First-principles data

1. Zr$_{2}$Ge, film with its surfaces parallel to the (101) planes, thickness ≈ 10 Å, Fe substituted for the outermost Ge: DFT-LDA vacuum work function 3.92 eV
2. γ′-Ni3Al [Pm-3m], Pt substituting for Ni, 1 in 24: DFT (PBEsol) substitutional energy -0.42 eV